Computed values

| Formula | Symmetry | Functional | Result |
|---|---|---|---|
| monoclinic Li2Sn(OH)6 (lithium hexahydroxostannate) | P21/c | DFT-r2SCAN | 5s orbital population per Sn atom (occupied states) 0.7; Sn 5s-band center vs. VBM (occupied states) -6.43 eV; 5p orbital population per Sn atom (occupied states) 1.0; Sn 5p-band center vs. VBM (occupied states) -3.83 eV; 2p orbital population per O atom (occupied states) 5.1; O 2p-band center vs. VBM (occupied states) -2.10 eV |
| PdBr4Cl | P-1 | r²SCAN+rVV10 | magnetic moment per atom 0.00 μ_B/atom |
| orthorhombic Y3Rh4P4 | Immm | DFT-r2SCAN | Re(ε) at 633 nm 6.8; Im(ε) at 633 nm 17 |
| tetragonal La2Ir4SnAs3 | P-4m2 | DFT-r2SCAN | 4p orbital population per As atom (occupied states) 3.4; barycentre of the filled part of the As 4p band referenced to the Fermi energy -4.88 eV |
| rhombohedral Tl4Pr3DyS8 | R-3m | r²SCAN+rVV10 | enthalpy of formation -1.68 eV per atom |
| Pd5Au2Al | I4/mmm | DFT-r2SCAN | rigidity modulus 41.8 GPa; E-modulus 116 GPa; Poisson coefficient 0.39; ρ 12.9 g cm⁻³; B 175 GPa; universal elastic anisotropy (A_U) 2.3 |
| monoclinic Ca3IrZn3 | C2/m | DFT-r2SCAN | ρλ along the worst axis 34.2 ×10⁻¹⁶ Ω m² |
| hexagonal Mg3Pt3Al2 | P63/mcm | DFT-r2SCAN | bulk modulus B_0 119 GPa |
| triclinic C10H14Cl2N4OZn | P-1 | r²SCAN+rVV10 | energy separation ΔE to the next valence band 0.00 eV |
| orthorhombic SrCoNi | Imma | DFT-r2SCAN | enthalpy of formation 0.27 eV per atom |
| tetragonal Ca4YAg5 | P4/mmm | DFT-r2SCAN | N_3d(E_F) of Ca in states/(eV·Ca atom) 0.83; N_4d(E_F) of Y in states/(eV·Y atom) 1.08; N_4d(E_F) of Ag in states/(eV·Ag atom) 0.041 |
| Mg3Ti2Al18 | Fd-3m | DFT-r2SCAN | Re(ε) at 633 nm -12; Im(ε) at 633 nm 33 |
| CdBeSe2 | Pmc21 | DFT-r2SCAN | electron effective mass m_n* (density of states) 0.18 m₀; CB effective density of states at 300 K 1.9e+18 cm⁻³; gap to the next-higher conduction band 0.65 eV; hole effective mass m_h* 0.58 m₀; hole density-of-states effective mass 0.92 m₀; valence-band effective DOS at 300 K 2.2e+19 cm⁻³ |
| SrLaFeO4 | I4mm | DFT-HSE06 | calculated energy band gap 3.59 eV |
| SrCaPd | Pnma | DFT-r2SCAN | ε_2^inter(0.5 eV) 51; ε_2^inter(0.75 eV) 41; ε_2^inter(1 eV) 38; ε_2^inter(1.25 eV) 25; ε_2^inter(1.5 eV) 16; ε_2^inter(2 eV) 7.6 |
| LaYSbO2 | I4mm | DFT-r2SCAN | d_NN(Y–O) 2.24 angstrom; d_NN(La–O) 2.35 angstrom; d_NN(Y–Sb) 3.55 angstrom |